First-principles data

According to r2SCAN+rVV10, the reaction [C4H9S]* + MoO2Br2 → Br* + [C4H9S]MoO2Br* at a full inhibitor layer of butanethiol (bound by BuSH → C4H9S* + ½ H2; 6.1 per nm²), less one molecule per cell, on bare W(110) (1.48 nm² cell) (remark: not checked against measurements; the reference layer relaxed to a lower form; the top may be a constrained point on the way into the layer) has a transition-state energy referenced to the reactants at infinite separation of -0.59 eV.
At the optB88-vdW//r2SCAN+rVV10 level, the reaction [C4H7O2]* + HfCl4 → Cl* + [C4H7O2]HfCl3* at a full inhibitor layer of butanoic acid (bound by nPrCOOH → C4H7O2* + ½ H2; 6.1 per nm²), less one molecule per cell, on bare copper(111) (surface cell area 1.48 nm²) (remark: not checked against measurements; the top may be a constrained point on the way into the layer) shows a transition-state energy referenced to the reactants at infinite separation of 0.55 eV.
According to rev-vdW-DF2//r2SCAN+rVV10, the reaction HfCl4 → HfCl4* (between the inhibitors) at a full inhibitor layer of aniline (bound by aniline → aniline*; 3.3 per nm²), less one molecule per cell, on a-HfO2 surface covered with fluorine at 6.7 atoms/nm² (surface cell area 1.19 nm²) (remark: not checked against measurements; a lower path may exist; one patch of a glass that a learned potential made; the slab has a lower form; the top may be a constrained point on the way into the layer) has a transition-state energy referenced to the reactants at infinite separation of -0.51 eV and an activation barrier relative to the adsorbed state of 0.51 eV.
At the rev-vdW-DF2//r2SCAN+rVV10 level, the reaction Mo(cht)(CO)3 → Mo(cht)(CO)2* + CO* (and then CO leaves to the gas; Mo(cht)(CO)3 = tricarbonyl(cycloheptatriene)molybdenum) at a full inhibitor layer of acetylacetone (enol) (bound by Hacac → C5H7O2* + ½ H2; 3.4 per nm²), less one molecule per cell, on clean TiN(100) surface (surface cell area 1.78 nm²) (remark: not checked against measurements; a spectator ligand has slipped on or left its metal) shows a transition-state energy referenced to the reactants at infinite separation of 0.99 eV, an activation barrier relative to the adsorbed state of 1.24 eV, a transition-state destabilization by the inhibitor (positive if raised), inhibited minus uninhibited surface at their respective best sites of 1.58 eV, an energy of the adsorbed products relative to the separated reactants of 0.47 eV and a reaction energy including product desorption, relative to the separated reactants of 1.32 eV.
At the r2SCAN+rVV10 level, the reaction O-[C3H9Si]* + TiI4 → O-TiI3* + [C3H9Si]I at a full inhibitor layer of (dimethylamino)trimethylsilane (bound by SiMe3(NMe2) + H* → SiC3H9* + C2H7N; 2.8 per nm²) on amorphous SiO2 with 4.1 OH per 100 Å² of surface (surface cell area 1.45 nm²) (remark: not checked against measurements; one patch of a glass that a learned potential made; the slab has a lower form) shows a transition-state energy referenced to the reactants at infinite separation of 1.98 eV, an activation barrier relative to the adsorbed state of 2.44 eV, an energy of the adsorbed products relative to the separated reactants of 0.41 eV and a reaction energy including product desorption, relative to the separated reactants of -0.05 eV.
At the r2SCAN+rVV10 level, the reaction [C4H9S]* + SiH2(NEt2)2 → NEt2* + [C4H9S]SiH2(NEt2) (SiH2(NEt2)2 = bis(diethylamino)silane) at a full inhibitor layer of butanethiol (bound by BuSH → C4H9S* + ½ H2; 5.7 per nm²) on bare Ru(0001) (1.57 nm² cell) (remark: not checked against measurements; from a constrained structure, not a true saddle) shows a transition-state energy referenced to the reactants at infinite separation of 6.52 eV and an activation barrier relative to the adsorbed state of 7.13 eV.